La4InGa3 (R-3m), (11-20) surface, 8.0 Å film
functional: r2SCAN meta-GGA
remark: doubtful: the cell's symmetry or starting geometry may have kept it from a lower structure
surface energy γ: 0.9 J m⁻²

HoAsO4 (I41/amd), (110) surface, 7.5 Å film
functional: SevenNet-0 (machine-learned potential)
surface energy γ: 0.8 J m⁻²